First-principles data

DFT-HSE06 gives a N monovacancy (V_N) in wurtzite GaN (P63mc, #186) (charge +2, spin 1/2, about C3v symmetry, nucleus: Ga with 3 N at 1.89 to 1.90 Å, with the most spin, mean of 3 alike) (remark: this charge is never the stable one; the isotropic part lacks core polarization) an isotropic ⁶⁹Ga hyperfine coupling a of 68.2 MHz and an axial ⁶⁹Ga hyperfine coupling b (A∥ = a + 2b) of 27.5 MHz.
PBEsol on HSE06 geometries predicts that a substitutional W impurity at the Ga site (W_Ga) in β-Ga2O3 (charge +2, spin 1/2, on the Ga site with 6 O at a mean 2.00 Å, about Cs symmetry, nucleus: Ga with 4 O at 1.82 to 1.89 Å, 3.38 Å from the atom with the most spin, mean of 2 alike) (remark: the isotropic part lacks core polarization) has an isotropic ⁶⁹Ga hyperfine coupling a of 90.9 MHz and an axial ⁶⁹Ga hyperfine coupling b (A∥ = a + 2b) of 3.81 MHz.
DFT-HSE06 gives the Al-F pair (Al_Ga–F_i) in InGaZnO4 (P2/m, #10) (Ga and Zn ordered in rows, charge 0, spin 1/2, about C1 symmetry, nucleus: Ga with 4 O at 1.83 to 1.87 Å, 1.83 Å from the atom with the most spin) (remark: the isotropic part lacks core polarization) an isotropic ⁶⁹Ga hyperfine coupling a of -86.5 MHz and an axial ⁶⁹Ga hyperfine coupling b (A∥ = a + 2b) of -1.20 MHz.
r2SCAN on HSE06 geometries gives interstitial C in zinc-blende GaAs (F-43m) (charge 0, spin 1, about Cs symmetry, nucleus: Ga with 1 C at 1.97 Å and 3 As at 2.43 to 2.54 Å, 1.97 Å from the atom with the most spin, the higher in isotropic coupling's size of 2 such) (remark: the isotropic part lacks core polarization; in a test radical the isotropic part was over 25% off the all-electron value) an isotropic ⁶⁹Ga hyperfine coupling a of 93.5 MHz and an axial ⁶⁹Ga hyperfine coupling b (A∥ = a + 2b) of 3.86 MHz.